{"compound": "Sc₃Zr", "space_group": "P4/mmm", "method": "PET-OMat-S (machine-learned potential)", "remark": "without LO-TO splitting", "highest zone-center phonon frequency [cm-1]": 179}
{"compound": "Sr4Mg3Zn2", "space_group": "C2/m", "method": "PBEsol", "remark": "without LO-TO splitting", "highest zone-center phonon frequency [cm-1]": 219}